With DFT-PBEsol, we obtain for SnGeBi2Te5 in P1, no. 1 a cell length a of 7.508 angstrom, a b-axis lattice constant of 7.568 angstrom, a unit-cell edge length c of 11.51 angstrom, a calculated density of 7.118 g cm⁻³, an avg. NN distance r_NN of 2.950 angstrom and an average nearest-neighbor distance around Sn (CN = 6) of 3.105 angstrom.

With MACE-MPA-0 (machine-learned potential), we obtain for InGaTe2 (11-20) in R-3m, no. 166 (film thickness 6.4 Å) an E_surf of 0.28 J/m2.

Calculations on Cd_Tl in TlIn in R-3m, no. 166 (6.25% Cd doping) with WC yield an average DOS within approximately ±0.4 eV of the Fermi level of 0.606 states/eV per atom.

With PET-OMAD-S (machine-learned potential), we obtain for ZnSiSb2 in R3m, no. 160 a lowest zone-center optical phonon frequency (negative if imaginary) of 40.89 cm-1.

Calculations on a 2D sheet of GaB3N3As in Cm, no. 8 (1 ML) with PBE+D3(BJ) yield a cleaving energy of 0.42 J/m2.

Calculations on ScInGa2Al4O12 in P1 with DFT-PBEsol yield an orientationally averaged effective hole mass (harmonic average) of 4.410 m_e and an excess enthalpy over a mechanical mixture of Cm InGaAl2O6 and Cm ScGaAl2O6 of 2.541 meV atom⁻¹.

Calculations on ScTiN2 (010) in Pmmn, no. 59 (film thickness 8.8 Å) with DFT-PBEsol yield a calculated band-gap energy of 0.00 eV.

Calculations on neutral V_K in dipotassium monosulfide (K2S) in Fm-3m, no. 225 (24-site supercell, μ_K at the K-rich limit) with TPSS (remark: doubtful: it includes the strain energy of another functional's geometry) yield an E_f of 2.69 eV.

With DFT (LDA), we obtain for neutral V_Ge in Sc2Ge2Te5 in P-3m1, no. 164 (vs. pure elements, 36 atoms/cell) (remark: doubtful: it includes the strain energy of another functional's geometry) an E_f of 0.43 eV.

Calculations on Si3C2Ge (100) in I-4m2, no. 119 (film thickness 8.2 Å) with DFT-PBEsol yield an avg. NN distance r_NN of 1.957 angstrom, a height difference between the highest and lowest nuclei in the film of 8.146 angstrom and a shortest interatomic distance d_min of 1.813 angstrom.

With PET-MAD-S 1.6+D3(BJ) (machine-learned potential), we obtain for In4Al3GaSb8 in I-4m2 a ΔE_f of -0.20 eV/atom.

Calculations on the (11-20) surface of GaAlB2N4 in P3m1 (7.2 Å film) with RPBE yield an electron affinity χ of 2.80 eV.